| Compound | Symmetry | Functional | Hyperbolic bandwidth [eV] | ⟨ε<sub>2</sub>^inter⟩ (800–2500 nm) |
|---|---|---|---|---|
| Ti3CN2 | Immm | DFT (r2SCAN) | 0.00 | 11 |
| tetragonal Sr<sub>2</sub>CaPd<sub>3</sub>As<sub>4</sub> | P-4m2, no. 115 | DFT (r2SCAN) | 0.00 | 25 |
| La2Ni4AuSn3 | P-4m2 | DFT (r2SCAN) | 0.00 | 28 |
| orthorhombic Y<sub>2</sub>NiPt<sub>2</sub> | Immm, no. 71 | DFT (r2SCAN) | 0.00 | 32 |
| rhombohedral YNiCu<sub>2</sub> | R3m, no. 160 | DFT (r2SCAN) | 0.00 | 36 |
| rhombohedral Hf<sub>2</sub>V<sub>3</sub>Ru | R-3m, no. 166 | DFT (r2SCAN) | 0.00 | 50 |
| monoclinic SrIrZn<sub>3</sub> | C2/m, no. 12 | DFT (r2SCAN) | 0.00 | 28 |
| monoclinic Ca<sub>3</sub>IrZn<sub>3</sub> | C2/m, no. 12 | DFT (r2SCAN) | 0.00 | 33 |
| LaScCu10 | Pmmm, No. 47 | DFT (r2SCAN) | 0.00 | 40 |
| YPt2In7 | I4/mmm | DFT (r2SCAN) | 0.00 | 51 |
| tetragonal In<sub>8</sub>Se | I4/mmm, no. 139 | DFT (r2SCAN) | 0.00 | 84 |
| hexagonal AgBi | P6<sub>3</sub>/mmc, no. 194 | r2SCAN+rVV10 | 0.00 | 31 |
| tetragonal BaMg<sub>2</sub>In<sub>2</sub> | P4/mmm, no. 123 | DFT (r2SCAN) | 0.00 | 30 |
| tetragonal CaIn<sub>2</sub>Ga | I4/mmm, no. 139 | DFT (r2SCAN) | 0.00 | 55 |
| BaAgBi2 | P4/nmm | r2SCAN+rVV10 | 0.43 | 14 |
| tetragonal Nb<sub>5</sub>Mo<sub>4</sub>Co | P4/mmm, no. 123 | DFT (r2SCAN) | 0.00 | 55 |
| Ba2USe2S2 | I4/mmm, No. 139 | r2SCAN+rVV10 | 0.30 | 0.72 |
| tetragonal CaCu<sub>2</sub>Al<sub>2</sub> | I4/mmm, no. 139 | DFT (r2SCAN) | 0.00 | 28 |
| tetragonal Sr<sub>2</sub>PdCu<sub>3</sub>Ga<sub>4</sub> | P-4m2, no. 115 | DFT (r2SCAN) | 0.00 | 40 |
| tetragonal NbRh<sub>4</sub>Ga<sub>5</sub> | P4/mmm, no. 123 | DFT (r2SCAN) | 0.00 | 35 |
| tetragonal Ca<sub>2</sub>Zn<sub>7</sub>Al | P-4m2, no. 115 | DFT (r2SCAN) | 0.00 | 28 |
| Mg4Ag4Ga3 | C2/m | DFT (r2SCAN) | 0.00 | 53 |
| SrPd3Zn2 | P6/mmm | DFT (r2SCAN) | 0.12 | 16 |
| Au2Zn3 | P-3m1 | DFT (r2SCAN) | 0.00 | 20 |